Simulation summary

Pd4Ga3Ge in R3, neutral B interstitial, 32-atom cell; hybrid DFT (HSE06); mean density of states in a window of roughly ±0.4 eV centred on EF: 0.236 states/eV per atom
tetragonal TaTiAl2 in No. 123; DFT (r2SCAN); calculated Eg: 0.00 eV
orthorhombic NbPtB in No. 63, Ga incorporated on the B sublattice, 1 in every 10 substituted; SG4 (remark: doubtful: it includes the strain energy of another functional's geometry); substitutional energy: 2.46 eV
Y4AgZn in P4/mmm; r2SCAN+D3(BJ)-ATM; ΔEf: -0.22 eV/atom
anticotunnite Mg2Si, (010) slab, slab thickness = 4.2 Å; DFT (PBEsol); calculated Eg: 0.00 eV; vs experiment: bulk Mg2Si (cubic): band gap = 0.78 eV (indirect)
trigonal Nb2Ru in No. 164, (10-10) slab, slab thickness = 11.7 Å; DFT (PBEsol); γ_surf: 2.85 J m-2
MgPtGa3 in I4mm, (100) surface, 7.6 Å film; DFT (PBEsol) (remark: doubtful); mean density of states in a window of roughly ±0.2 eV centred on EF: 0.376 states/eV per atom
CoTaNbSe6 in Cm; rev-vdW-DF2 (remark: doubtful: the cell and its end members may not have kept one structure); ΔH_mix relative to CoTa2Se6 (C2/m) and CoNb2Se6 (C2/m): -0.084 meV/atom
tetragonal Li2YLuS4 in No. 119; MS0; volume per atom: 19.9 Å³/atom
Au3InAl in P21/m, (010) surface, 8.5 Å film; v2-sregTM; work function φ: 4.50 eV
LaTaGe in P4/nmm, (100) surface, 4.0 Å film; hybrid DFT (HSE06) (remark: doubtful: it includes the strain energy of another functional's geometry); γ_surf: 1.57 J m-2
rhombohedral Ir4Ni in No. 166, Cu incorporated on the Ni sublattice, 1 in every 7 substituted; DFT (PBEsol); mean density of states in a window of roughly ±0.4 eV centred on EF: 1.104 states/eV per atom
orthorhombic Cu3VS2Te2 in No. 35; hybrid DFT (HSE06); calculated largest energy gap near the Fermi level: 1.293 eV; calculated energy gap between occupied and unoccupied states: 1.293 eV
rhombohedral Sc3Pd4Ag in No. 166, Co incorporated on the Pd sublattice (next to 3 Ag, 6 Pd and 5 Sc), 1 in every 16 substituted; r2SCAN+rVV10; substitutional energy: 1.77 eV
monoclinic Hf4O2N3 in No. 8; MACE-MPA-0 (machine-learned potential); bulk modulus B0: 162 GPa
monoclinic ordered WSe0.5Te1.5 in No. 6; HSE06+D3(BJ) (remark: doubtful: it includes the strain energy of another functional's geometry); ΔEf: -0.20 eV/atom
tetragonal WPd4 in No. 87, (001) slab, slab thickness = 7.6 Å; DFT (r2SCAN); work function φ: 4.86 eV
SnI2O6F2, P incorporated on the O sublattice (site 1 of 3) in a sheet, 1 in every 18 substituted; hybrid DFT (HSE06) (remark: doubtful); valence band maximum below the vacuum level: 7.24 eV
UIr3 in Pm-3m, (111) surface, 6.9 Å film; hybrid DFT (HSE06); mean density of states in a window of roughly ±0.2 eV centred on EF: 0.671 states/eV per atom
rhombohedral SrCa2Zn2Si2 in No. 166; DFT (PBEsol); wavenumber of the lowest-lying optical phonon at the Brillouin zone centre (negative if imaginary): 60.38 cm⁻¹
LaPdP in P63/mmc, Ag substituting for Pd, 1 in 8; r2SCAN-L (remark: doubtful: it includes the strain energy of another functional's geometry); substitutional energy: 1.58 eV
orthorhombic GeS in Pnma, V substituting for Ge, 1 in 16; rVV10; unit-cell edge length a: 10.89 Å; lattice constant b: 3.730 Å; length of lattice vector c: 4.303 Å; mean distance between the dopant and its 3 nearest neighbours: 2.449 Å; relative change in volume per atom: -1.850 %
Fe2Co3Pt in P4/mmm; DFT (PBEsol); mean density of states in a window of roughly ±0.4 eV centred on EF: 0.853 states/eV per atom; spin polarization near the Fermi level: -47.86 %; highest spin magnetic moment among all atomic sites: 2.724 μ_B
monoclinic Fr2Na3Br5 in No. 12, (010) slab, slab thickness = 4.7 Å; DFT (PBEsol); γ_surf: 0.15 J m-2